C1 Nb1 (111) (Fm-3m), 15.5 Å slab, with a stepped cut in a cell of 6.34 × 6.34 Å at 60°, on one of the slab's two faces, for the Nb atom 1.29 Å below the outermost atom | r²SCAN (remark: r2SCAN probably overstates the clean faces' magnetism; may depend on the slab's thickness) | partial charge from Bader analysis 1.10 e | closest Nb-C contact 2.119 angstrom
Ba1 O3 Ti1 (001) (P4mm), tetragonal perovskite structure, 16.5 Å slab, with a stepped cut in a cell of 7.94 × 7.94 Å, on one of the slab's two faces, for the outermost Ba atom | r²SCAN (remark: in r2SCAN the structure is unstable, or nearly so, even before it's strained; may depend on the slab's thickness) | QTAIM charge (lower of the 2 different values it takes) 1.49 e | net Bader charge, the higher of its 2 different values 1.59 e | nearest-neighbor Ba–O distance (smaller of 2 distinct values) 2.479 angstrom | longer of the 2 distinct Ba–O nearest-neighbour distances 2.787 angstrom
MoC (P-6m2), (0001) surface, WC-type structure, 16.9 Å slab, with a stepped cut in a cell of 5.82 × 5.82 Å at 60°, on one of the slab's two faces, for the Mo atom 1.41 Å below the outermost atom | r²SCAN | partial charge from Bader analysis 1.05 e | closest Mo-C contact 2.122 angstrom
Ga1 P1 (111) (F-43m), 18.9 Å slab, with a stepped cut in a cell of 7.71 × 7.71 Å at 60°, on one of the slab's two faces, for the Ga atom 2.01 Å below the outermost atom | r²SCAN (remark: may depend on the slab's thickness) | partial charge from Bader analysis 0.86 e | closest Ga-P contact 2.334 angstrom
TaAl3 (I4/mmm), (101) surface, D022 structure, 17.5 Å slab, with a stepped cut in a cell of 5.04 × 7.40 Å at 73°, for the Ta atom 1.65 Å below the outermost atom | r²SCAN (remark: r2SCAN probably overstates the clean faces' magnetism) | partial charge from Bader analysis -0.98 e | closest Ta-Al contact 2.672 angstrom | magnetic moment on the atom 0.19 Bohr magnetons
N1 Zr1 (110) (Fm-3m), 16.2 Å slab, with a stepped cut in a cell of 4.59 × 6.49 Å, for the N atom 1.50 Å below the outermost atom | r²SCAN (remark: r2SCAN probably overstates the clean faces' magnetism) | partial charge from Bader analysis -1.85 e | closest N-Zr contact 2.076 angstrom | magnetic moment on the atom 0.00 Bohr magnetons
LiF (Fm-3m), (210) surface, 16.1 Å slab, cut between atomic planes 0.89 Å apart, with Li and F outermost on both sides, reconstructed in a cell of 3.99 × 8.92 Å, for the Li atom 0.11 Å below the outermost atom | r²SCAN | partial charge from Bader analysis 0.92 e | closest Li-F contact 1.876 angstrom
B1 N1 (10-10) (P6$_3$/mmc), layered hexagonal structure, 17.3 Å slab, cut between atomic planes 1.44 Å apart, with B and N outermost on both sides, reconstructed in a cell of 2.50 × 13.05 Å, for the outermost N atom | r2SCAN+rVV10 (remark: the clean faces are a reconstruction, which may need heat to form; may depend on the slab's thickness; the slab may have begun to change phase, so it may depend on the thickness) | partial charge from Bader analysis -2.26 e | closest N-B contact 1.453 angstrom
N1 Ta1 (111) (Fm-3m), 17.8 Å slab, cut between atomic planes 1.27 Å apart, with Ta outermost on one side and N on the other, reconstructed in a cell of 3.11 × 5.38 Å, on the side cut with Ta outermost, for the Ta atom 0.81 Å below the outermost atom | r²SCAN (remark: in r2SCAN the structure is unstable, or nearly so, even before it's strained; may depend on the slab's thickness; the slab may have begun to change phase, so it may depend on the thickness; the clean faces are a reconstruction, which may need heat to form; the slab has begun to turn into another phase) | partial charge from Bader analysis 1.35 e | closest Ta-N contact 1.999 angstrom